{"compound": "gaseous SnF4(NHMe2)", "system": "name: (dimethylamine)tetrafluorotin", "method": "ωB97M-V//ωB97X-D3(BJ)", "weight of N-centered 2p orbitals in the vertical-ionization hole orbital [%]": 47, "weight of F-centered 2p orbitals in the vertical-ionization hole orbital [%]": 21, "weight of H-centered 1s orbitals in the vertical-ionization hole orbital [%]": 16, "weight of C-centered 2p orbitals in the vertical-ionization hole orbital [%]": 10, "hole-orbital RMS radius (vertical ionisation) [angstrom]": 1.9}
{"compound": "gaseous GeCl3(NHtBu)", "system": "name: (tert-butylamino)trichlorogermane", "method": "ωB97M-V//ωB97X-D3(BJ)", "weight of N-centered 2p orbitals in the vertical-ionization hole orbital [%]": 71, "weight of C-centered 2p orbitals in the vertical-ionization hole orbital [%]": 14, "weight of Cl-centered 3p orbitals in the vertical-ionization hole orbital [%]": 7, "hole-orbital RMS radius (vertical ionisation) [angstrom]": 1.7}
{"compound": "gaseous tBuNH2", "system": "name: tert-butylamine", "method": "ωB97M-V//ωB97X-D3(BJ)", "weight of N-centered 2p orbitals in the vertical-ionization hole orbital [%]": 72, "weight of C-centered 2p orbitals in the vertical-ionization hole orbital [%]": 16, "weight of N-centered 2s orbitals in the vertical-ionization hole orbital [%]": 5, "hole-orbital RMS radius (vertical ionisation) [angstrom]": 1.4}
{"compound": "gaseous ZnCl(NC4H8)", "system": "name: chloro(pyrrolidino)zinc", "method": "ωB97M-V//ωB97X-D3(BJ)", "weight of N-centered 2p orbitals in the vertical-ionization hole orbital [%]": 75, "weight of H-centered 1s orbitals in the vertical-ionization hole orbital [%]": 14, "weight of C-centered 2p orbitals in the vertical-ionization hole orbital [%]": 5, "hole-orbital RMS radius (vertical ionisation) [angstrom]": 1.5}
{"compound": "gaseous Al(NMe2)3", "system": "name: tris(dimethylamido)aluminium", "method": "ωB97M-V//ωB97X-D3(BJ)", "weight of N-centered 2p orbitals in the vertical-ionization hole orbital [%]": 76, "weight of H-centered 1s orbitals in the vertical-ionization hole orbital [%]": 18, "hole-orbital RMS radius (vertical ionisation) [angstrom]": 2.0}
{"compound": "gaseous Zr(NHMe)(OMe)3", "system": "name: trimethoxo(methylamido)zirconium", "method": "ωB97M-V//ωB97X-D3(BJ)", "weight of N-centered 2p orbitals in the vertical-ionization hole orbital [%]": 74, "weight of H-centered 1s orbitals in the vertical-ionization hole orbital [%]": 10, "weight of O-centered 2p orbitals in the vertical-ionization hole orbital [%]": 7, "weight of Zr-centered 4d orbitals in the vertical-ionization hole orbital [%]": 6, "hole-orbital RMS radius (vertical ionisation) [angstrom]": 1.6}
{"compound": "gaseous InCl2(NH2)", "system": "name: amidodichloroindium", "method": "ωB97M-V//ωB97X-D3(BJ)", "weight of N-centered 2p orbitals in the vertical-ionization hole orbital [%]": 87, "weight of Cl-centered 3p orbitals in the vertical-ionization hole orbital [%]": 6, "hole-orbital RMS radius (vertical ionisation) [angstrom]": 1.4}
{"compound": "gaseous Mo(NtBu)2(OH)2", "system": "name: bis(tert-butylimido)dihydroxomolybdenum", "method": "ωB97M-V//ωB97X-D3(BJ)", "weight of N-centered 2p orbitals in the vertical-ionization hole orbital [%]": 70, "weight of C-centered 2p orbitals in the vertical-ionization hole orbital [%]": 11, "weight of Mo-centered 4d orbitals in the vertical-ionization hole orbital [%]": 6, "weight of O-centered 2p orbitals in the vertical-ionization hole orbital [%]": 5, "hole-orbital RMS radius (vertical ionisation) [angstrom]": 2.1}
{"compound": "gaseous TaO(NH2)3", "system": "name: triamidooxotantalum", "method": "ωB97M-V//ωB97X-D3(BJ)", "weight of N-centered 2p orbitals in the vertical-ionization hole orbital [%]": 99, "hole-orbital RMS radius (vertical ionisation) [angstrom]": 2.1}
{"compound": "gaseous N2", "system": "name: nitrogen", "method": "ωB97M-V//ωB97X-D3(BJ)", "weight of N-centered 2p orbitals in the vertical-ionization hole orbital [%]": 62, "weight of N-centered 2s orbitals in the vertical-ionization hole orbital [%]": 32, "share of the vertical-ionization hole orbital not accounted for by the isolated atoms' occupied shells [%]": 6, "hole-orbital RMS radius (vertical ionisation) [angstrom]": 1.2}
{"compound": "gaseous NEt", "system": "name: ethylnitrene", "method": "ωB97M-V//ωB97X-D3(BJ)", "weight of N-centered 2p orbitals in the vertical-ionization hole orbital [%]": 76, "weight of C-centered 2p orbitals in the vertical-ionization hole orbital [%]": 15, "weight of H-centered 1s orbitals in the vertical-ionization hole orbital [%]": 7, "hole-orbital RMS radius (vertical ionisation) [angstrom]": 1.4}
{"compound": "gaseous AlH2(NCO)", "system": "name: dihydrido(isocyanato)aluminium", "method": "ωB97M-V//ωB97X-D3(BJ)", "weight of N-centered 2p orbitals in the vertical-ionization hole orbital [%]": 39, "weight of H-centered 1s orbitals in the vertical-ionization hole orbital [%]": 29, "weight of O-centered 2p orbitals in the vertical-ionization hole orbital [%]": 23, "weight of Al-centered 3p orbitals in the vertical-ionization hole orbital [%]": 5, "hole-orbital RMS radius (vertical ionisation) [angstrom]": 2.2}